With HSE06 with spin–orbit coupling, we obtain for holes in CFN2Y (P21/m) a Seebeck coefficient at 600 K (doping 1e+18 per cm³) of 661 μV/K, a Seebeck coefficient at 600 K (doping 1e+19 per cm³) of 463 μV/K, a Seebeck coefficient at 600 K (doping 1e+20 per cm³) of 271 μV/K and a Seebeck coefficient at 600 K (doping 1e+21 per cm³) of 128 μV/K. With r2SCAN+rVV10, we obtain for FTeY (P4/nmm) a vibrational free energy (50 K) of 30 meV/atom, a vibrational free energy (100 K) of 26 meV/atom, a vibrational free energy (200 K) of 6 meV/atom, a vibrational free energy (298 K) of -25 meV/atom, a vibrational free energy (600 K) of -162 meV/atom and a vibrational free energy (1000 K) of -402 meV/atom. With r2SCAN with spin–orbit coupling, we obtain for holes in Cu3NbS3Se (R3m) a highest power factor over relaxation time (300 K) of 14 ×10¹⁰ W/(m K² s), a highest power factor over relaxation time (600 K) of 36 ×10¹⁰ W/(m K² s) and a highest power factor over relaxation time (900 K) of 52 ×10¹⁰ W/(m K² s). With r2SCAN meta-GGA, we obtain for β-PbO2 (P42/mnm) (at 600 K) a lattice thermal conductivity of 5.7 W/(m K), an isotopically pure lattice thermal conductivity of 5.7 W/(m K), a lattice thermal conductivity in 100 nm grains of 4.7 W/(m K), a lattice thermal diffusivity of 2.0 mm²/s, an isochoric heat capacity of 2.78 MJ/(m³ K) and a heat capacity weighted anharmonic linewidth percent of frequency of 4.8.